Computed values

hybrid DFT (HSE06) run on Ni3B (space group Cmcm) finished: DOS within ~0.4 eV of E_F = 0.385 states/eV per atom
HSEsol run on MgRhSi2 (space group Cmcm) finished: DOS within ~0.4 eV of E_F = 0.222 states/eV per atom
r2SCAN+SOC run on Zr8CN7 (space group P4/mmm), neutral N vacancy (site 2 of 4), 32-atom cell finished: DOS within ~0.4 eV of E_F = 0.326 states/eV per atom
hybrid DFT (HSE06) run on NbSc2Ba3O9 (space group No. 164), neutral H interstitial, supercell of 30 atoms finished: DOS within ~0.4 eV of E_F = 0.338 states/eV per atom
DFT-PBEsol run on Cr15Ge (space group Pm-3m) finished: DOS within ~0.4 eV of E_F = 0.733 states/eV per atom, spin polarization near E_F = -0.24 %, maximum local spin moment = 0.101 Bohr magnetons
DFT (r2SCAN) run on Al3CuTi4 (space group No. 123), Sn on the Al site (site 2 of 2), 1 out of 12 finished: DOS within ~0.4 eV of E_F = 0.797 states/eV per atom
DFT-PBEsol run on MgLaCu (space group P-62m), neutral Cu vacancy (9-fold site), 27-atom cell finished: DOS within ~0.4 eV of E_F = 0.916 states/eV per atom
DFT (r2SCAN) run on Zr5ZnSn3 (space group P63/mcm), Hg substituting for Zn, 1 in 4 finished: DOS within ~0.4 eV of E_F = 0.694 states/eV per atom
DFT (r2SCAN) run on chi-Co3W, Sn on the Co site, 1 out of 18 finished: DOS within ~0.4 eV of E_F = 0.642 states/eV per atom, spin polarization near E_F = 8.84 %, M_tot per cell = 9.032 Bohr magnetons, maximum local spin moment = 1.079 Bohr magnetons
DFT (r2SCAN) run on PdCa2 (space group No. 157), Ag on the Pd site (site 2 of 2), 1 out of 9 finished: DOS within ~0.4 eV of E_F = 0.488 states/eV per atom
HISS run on WTaZr2C4 (space group No. 10) finished: DOS within ~0.4 eV of E_F = 0.234 states/eV per atom
DFT (r2SCAN) run on ZnCaSi (space group No. 194) finished: DOS within ~0.4 eV of E_F = 0.233 states/eV per atom
DFT-PBEsol run on TiNb4WC4 (space group P-1), Hf substituting for Ti, 1 in 4 finished: DOS within ~0.4 eV of E_F = 0.417 states/eV per atom
rVV10 run on Pt3TeS2Se3 (space group No. 156), neutral Se self-interstitial, supercell of 36 atoms finished: DOS within ~0.4 eV of E_F = 0.287 states/eV per atom
DFT-PBEsol run on Zr4RhGa (space group I422) finished: DOS within ~0.4 eV of E_F = 1.028 states/eV per atom
hybrid DFT (HSE06) run on Zn3CuNb2 (space group No. 194) finished: DOS within ~0.4 eV of E_F = 0.641 states/eV per atom
DFT (r2SCAN) run on Mg2Pd3Sn2 (space group R3m), neutral Mg-on-Pd antisite (site 1 of 3), 28-atom cell finished: DOS within ~0.4 eV of E_F = 0.366 states/eV per atom
DFT (r2SCAN) run on Hf3Ge2 (space group No. 127), vanadium on the Ge site, 1 out of 12 finished: DOS within ~0.4 eV of E_F = 0.608 states/eV per atom
DFT (LDA) run on VCu2Se4 (space group No. 111) finished: DOS within ~0.4 eV of E_F = 0.628 states/eV per atom
DFT-PBEsol run on Al2PdPtZr2 (space group No. 187), neutral Al-on-Zr antisite defect, supercell of 36 atoms finished: DOS within ~0.4 eV of E_F = 0.578 states/eV per atom
DFT-PBEsol run on Bi2Pd4Sr3Sb2 (space group No. 164), In on the Bi site, 1 out of 8 finished: DOS within ~0.4 eV of E_F = 0.359 states/eV per atom
DFT (LDA) run on Ti2Hf3Se9Te (space group No. 156) finished: DOS within ~0.4 eV of E_F = 0.278 states/eV per atom
DFT (r2SCAN) run on Sm3AlC (space group Pm-3m), neutral Al vacancy, 40-atom cell finished: DOS within ~0.4 eV of E_F = 1.749 states/eV per atom, spin polarization near E_F = 50.60 %, maximum local spin moment = 5.358 Bohr magnetons
vdW-DF2 run on ZrTe3 (zirconium tritelluride) (space group No. 11) finished: DOS within ~0.4 eV of E_F = 0.303 states/eV per atom
DFT-PBEsol run on Ni3CaSr5Si9 (space group No. 38) finished: DOS within ~0.4 eV of E_F = 0.360 states/eV per atom, enthalpy of mixing ΔH_mix from the P-62m end members Ca2NiSi3 and Sr2NiSi3 = -6.113 meV/atom
DFT (r2SCAN) run on MoTi2CrN4 (space group No. 156), Fe on the Cr site, 1 out of 4 finished: DOS within ~0.4 eV of E_F = 0.415 states/eV per atom, spin polarization near E_F = 4.48 %, M_tot per cell = 8.144 Bohr magnetons, maximum local spin moment = 3.217 Bohr magnetons
hybrid DFT (HSE06) run on Ru2B3 (space group No. 194), P on the B site (6-fold site), 1 out of 24 finished: DOS within ~0.4 eV of E_F = 0.131 states/eV per atom
DFT (r2SCAN) run on VTi2ZrSi8 (space group No. 38) finished: DOS within ~0.4 eV of E_F = 0.363 states/eV per atom
DFT (r2SCAN) run on Nb2TaAs (space group No. 82) finished: DOS within ~0.4 eV of E_F = 0.613 states/eV per atom
DFT (r2SCAN) run on Cu4Zr3Si4 (space group No. 12), Hf on the Zr site (12-fold site), 1 out of 9 finished: DOS within ~0.4 eV of E_F = 0.395 states/eV per atom
optB88-vdW run on Rh2LaO6 (space group No. 162) finished: DOS within ~0.4 eV of E_F = 0.768 states/eV per atom, spin polarization near E_F = -10.80 %, maximum local spin moment = 0.489 Bohr magnetons
DFT-PBEsol run on Ga3Cu2La (space group No. 191), neutral Cu self-interstitial, supercell of 36 atoms finished: DOS within ~0.4 eV of E_F = 0.329 states/eV per atom